LaNi2B2C in I4/mmm was studied in PBEsol, where its ΔEf equals -0.47 eV/atom.
Within r²SCAN, rhombohedral Rh2H3 in R3m is found to have a ΔEf of 0.04 eV/atom.